First-principles data

PBEsol ΔSCF on r²SCAN+rVV10 geometries run on adsorbate-free Ge(100) with buckled Ge-Ge dimers in a p(2×2) arrangement, surface Ge atom (bonded to 3 Ge, and to Cl of the adsorbate; 0.6 Å below the adsorbate-free surface's top heavy atom) beside intact adsorbed ZrCl4, adsorbed at a surface density of 0.78 × 10¹⁴ per cm² (remark: its lab check passed, but had no case like this; a 3p hole stands in for the 3d one) finished: BE(Ge 3d5/2) relative to E_vac of the surface prior to adsorption (single-line experimental calibration) = 34.23 eV, XPS chemical shift of Ge 3d5/2 from the substrate component = 0.40 eV